CuN$_3$ (I4$_1$/amd, tetragonal)
functional: r²SCAN+rVV10
density: 3.85 g/cm³
energy above competing phases: 598 meV/atom
cohesive energy: 4.07 eV/atom
experiment: CuN3 (I41/a): density = 3.26 g/cm³ (293 K)